formula; case; functional; remark; shortest H-Si distance (adsorbate H, surface Si) [Å]
atomic H adsorbed on Si-terminated MnP-type RhSi(011) (axes b < a < c) precovered with 12.6 Si per nm²; 1.58 nm² cell; rev-vdW-DF2; the search may have missed a lower arrangement of the layer; 1.51